DFT results

HSE06 ΔSCF on r2SCAN+rVV10 geometries predicts that a Se atom (in HSe; bonded to H, and to 2 Hf of the surface) of reacted H2Se (split into HSe (on Hf) and H (on O)) on bare monoclinic-phase HfO2 (-111) substrate (coverage 0.76 per nm²) (remark: not checked against measurements; other products may be lower) has a Se 3d5/2 CLS relative to Se coordinated to 2 H in an isolated H2Se molecule of -2.93 eV.